Simulation summary

Formula; Case; Functional; Remark; Result
Si(100)-(2×1):F with one F on each dimer atom; "etch step (*Ge)SiF3 + *Ge-F → *Ge + *Ge + SiF4(g) (SiF4 leaving, with a neighbour's F; once the site has reacted with 2 F2; Ge in place of three of the site's Si neighbours), cell area 1.18 nm²"; r²SCAN+rVV10; this method missed its lab check on barriers; "energy barrier 0.58 eV; reverse reaction barrier with the products still adsorbed 1.09 eV"
α-cristobalite SiO2(101) with 4.9 single silanols per nm²; "reaction O-SiH2(NHtBu)* + NH3 → O-SiH2(NH2)* + tBuNH2 (co-reactant's ligand exchange; following O-H* + SiH2(NHtBu)2 → O-SiH2(NHtBu)* + tBuNH2; the grafted Si is bonded to one O of the surface), 1.63 nm² cell"; RPBE//r²SCAN+rVV10; "r2SCAN+rVV10 missed its lab check on barriers; a higher saddle may lie on the way; a lower path may exist"; "activation barrier relative to the adsorbed state 1.23 eV; E_TS relative to separated reactants 0.89 eV; E_a,overall incl. desorption (largest energy increase from any state to a later one) 1.23 eV"